DFT results

CmCrPo2O (C2/m) by r2SCAN -> calculated band gap E<sub>g</sub> 0.00 eV
Na<sub>2</sub>PuSbSe<sub>4</sub> (P2/m) by HSE06 -> calculated band gap E<sub>g</sub> 1.34 eV
BiCuO<sub>3</sub> (Pnma) by GW (G0W0 from r2SCAN) -> calculated band gap E<sub>g</sub> 1.44 eV
Pt<sub>2</sub>RhIn (P4/mmm) by HSE06 -> calculated band gap E<sub>g</sub> 0.00 eV
Cu3WTe4 (P-43m) by r2SCAN+rVV10 -> calculated band gap E<sub>g</sub> 0.00 eV
K<sub>2</sub>MnAuBr<sub>6</sub> (I4/m) by HSE06 -> calculated band gap E<sub>g</sub> 0.92 eV
Cs<sub>2</sub>NaDyCl<sub>6</sub> (Fm-3m) by r2SCAN+rVV10 (remark: 4f levels left out) -> calculated band gap E<sub>g</sub> 5.71 eV
LiInP<sub>2</sub>O<sub>7</sub> (P2<sub>1</sub>) by HSE06 -> calculated band gap E<sub>g</sub> 6.21 eV